* fluorinated bixbyite In₂O₃(111) slab with 3.4 bridge-site F atoms per nm² of surface, Mo atom (in F5Mo; bonded to 5 F, and to O of the surface) of reacted MoF6 (split into F5MoO (with O from the slab, on In) and F (on In)), coverage 0.56 per nm²: r²SCAN ΔSCF on r²SCAN+rVV10 geometries (remark: its lab check passed, but had no case like this; its calibration, in a metal, may not carry over; other products may be lower; less sure, as electrons probably drifted into a level that the hole pulls down; functionals disagree widely; less sure for a transition metal in a compound) E_B(Mo 3d5/2) (adsorbate-free surface E_vac = 0, calibrated to one experimental line) 239.44 eV
* amorphous In-Ga-Zn oxide (In:Ga:Zn = 3:2:1), Ga atom (bonded to 4 O at 1.82 to 1.87 Å) (the higher in coupling of 2 such), defect-free, quenched sample 4: HSE06 on r²SCAN geometries (remark: such values missed their lab check; a learned potential made the glass) C_Q (e²qQ/h) of ⁷¹Ga 17.3 MHz
* indium gallium zinc oxide in R3m, Mn atom occupying a Zn lattice site, ordered model, charge +1, 4 unpaired electrons, no free-carrier scattering, 1e20 defects/cm³, averaged over directions: PBEsol (partly with r²SCAN force constants) + T-matrix and Boltzmann transport (remark: the same calculation in r2SCAN missed its lab check on dopants that give free carriers; the defect's scattering is probably a little low; leaves out scattering by the defect's spin or reorientation; the real, disordered material conducts heat much less well; probably a little high, from the phonon mesh) reduction in lattice thermal conductivity at room temperature 10 %, additional thermal resistivity at room temperature 5.1 m K/kW
* In adatom on adsorbate-free, siloxane-terminated α-quartz SiO₂(0001), single-adatom limit: HSE06+D3(BJ)//r²SCAN+rVV10 (remark: the same calculation in r2SCAN+rVV10 missed its lab check on metal adatoms) E_ad, free-atom reference (negative for exothermic adsorption) -0.442 eV
* the reaction Ni(CH2CHCH2)(Cp)* → Ni(CH2CHCH)(Cp)* + H* on Ni-terminated δ-Ni2Si(100) (axes b < a < c) precovered with 3.8 Cl per nm², 1.05 nm² cell: harmonic transition-state theory on optB88-vdW//rev-vdW-DF2 (remark: the same calculation in rev-vdW-DF2 missed its lab check on clean surfaces' barriers; the layer rearranges into a higher form than its reference, and a lower one may exist; the barrier may be too high, as the path starts above the reactants' lowest state; may be too fast, as any rise to the separated fragments isn't counted) log10 k_fwd (s⁻¹) at 200 °C 10.1, log10 k_fwd (s⁻¹) at 300 °C 10.8, log10 k_fwd (s⁻¹) at 400 °C 11.3
* S diffusion along the coincidence interface of Cu(111) with Al-terminated wurtzite AlN(0001), matched at 13:9 surface cells, rotated by 13.9°, AlN strained by -2.2% and -2.2%: DFT (r2SCAN) (remark: this method missed its lab check; an idealized interface) segregation energy referenced to the solute's lowest-energy site in bulk Cu (negative values favor segregation) -1.37 eV
* zirconium mononitride in Fm3̄m, vacancy-mediated migration of Sb, on N's site, paired with a vacancy of N: DFT (r2SCAN) (remark: not checked against measurements; activation energies built on it missed their lab check) migration energy for three-dimensional diffusion 3.13 eV, peak energy of the highest impurity–vacancy exchange step, measured from the most strongly bound impurity–vacancy pair 2.70 eV
* CCHCC adsorbed on Al/Ru-terminated RuAl(110): rev-vdW-DF2 shortest C-Ru distance (adsorbate C, surface Ru) 1.91 Å, shortest C-Al distance (adsorbate C, surface Al) 2.17 Å, maximum C-C bond length within the adsorbate 1.44 Å, carbon–hydrogen bond length in the adsorbate 1.09 Å
* β-Si₃N₄(0001), bare and reconstructed, one impact of a neutral 25 eV N atom, incident along the normal, on a line that passes 1.78 Å from N 0.8 Å below the top and 0.46 Å from Si 1.9 Å below the top, slab at 0 K, depths below the host's highest atom, negative above it: r²SCAN molecular dynamics (remark: one trajectory, not a mean) nearest-neighbor distance d_NN of the projectile at 0.5 fs 3.06 Å, nearest-neighbor distance d_NN of the projectile at 3.9 fs 2.57 Å, nearest-neighbor distance d_NN of the projectile at 7.3 fs 2.17 Å, nearest-neighbor distance d_NN of the projectile at 10.7 fs 1.75 Å, nearest-neighbor distance d_NN of the projectile at 14.8 fs 1.18 Å, nearest-neighbor distance d_NN of the projectile at 15.3 fs 1.16 Å
* tetragonal SrTiO₃(001) (clean, TiO₂-terminated), etch step *TiCl + HCl(g) → *TiCl-Cl + H (on 1 O) (HCl splitting its H-Cl bond; once the site has reacted with 1 HCl), 1.21 nm² cell: r²SCAN+rVV10 (remark: other bonds change too; the product isn't quite the equation's) ZPE correction to the reaction energy (separated reactants → product) 0.16 eV
* abstraction TaCl₅(g) + GeH₃(g) → TaCl₄(g) + GeH₃Cl(g): r²SCAN-D4//ωB97X-D3(BJ) (remark: the same calculation in ωB97M-V missed its lab check on transition metals' reaction enthalpies; strong spin-orbit coupling is left out) H(products) − H(reactants) at 298 K -36.8 kJ/mol
* bare Si(100), with buckled dimers (p(2×2)), one impact of a neutral 25 eV Xe atom, incident along the normal, on a line that passes 1.79 Å from Si at the top and 0.84 Å from Si 1.4 Å below the top, slab at 0 K, depths below the host's highest atom, negative above it: r²SCAN molecular dynamics (remark: one trajectory, not a mean) projectile depth at 1.3 fs -3.77 Å, projectile depth at 11.6 fs -3.15 Å, projectile depth at 22.3 fs -2.50 Å, projectile depth at 33.2 fs -1.85 Å, projectile depth at 44.5 fs -1.20 Å, projectile depth at 56.5 fs -0.56 Å